At the PET-MAD-S 1.6 (machine-learned potential) level, Zr2Ti4NbN7 (space group R-3m) (at 12 GPa) shows a volume per atom of 10 Å3/atom.

At the PET-MAD-S 1.6 (machine-learned potential) level, ordered PbTi₀.₅Hf₀.₅O₃ (space group P4/mmm) (at 8 GPa) shows a volume per atom of 13 Å3/atom.